Computed values

compound & system & functional & remark & lg of the substrate-to-substrate uptake rate ratio, Ru(0001) divided by SiOCH, T = 150 °C & lg of the substrate-to-substrate uptake rate ratio, Ru(0001) divided by SiOCH, T = 250 °C & lg of the substrate-to-substrate uptake rate ratio, Ru(0001) divided by SiOCH, T = 350 °C \\
\hline
bare Ru(0001) vs. methylated amorphous SiO₂ standing in for SiOCH, σ(Si-CH₃) = 2.8 nm⁻², σ(OH) = 1.4 nm⁻² & initial uptake of bis(2,4-dimethylpentadienyl)ruthenium after the inhibitor acetylacetone (enol) (100 Pa; a full layer wherever it stays), gas-phase precursor at a pressure of 10 Pa & transition-state theory on r²SCAN+rVV10 (no better than guessing on published processes) & this method missed its lab check on sticking probabilities; first steps on ideal surfaces, not a film's selectivity; one patch of a glass that a learned potential made; the slab may have a lower form; this approach missed its lab check on selectivity; uptake on Ru(0001) may be too high; uptake on SiOCH may be too low & 0.2 & -0.3 & -0.6 \\